DFT results

[PBEsol ΔSCF on r2SCAN+rVV10 geometries] clean amorphous InGaZnO4, surface Zn atom (bonded to 3 O, and to C of the adsorbate; 1.6 Å below the adsorbate-free surface's top heavy atom) beside intact adsorbed InEt3, coverage 0.86 per nm² (remark: its lab check passed, but had no case like this; one small patch, and a learned potential made the glass; its calibration, in a metal, may not carry over; at best metastable, as a reacted form is lower): EB(Zn 2p3/2) (adsorbate-free surface E_vac = 0, calibrated to one experimental line) = 1027.15 eV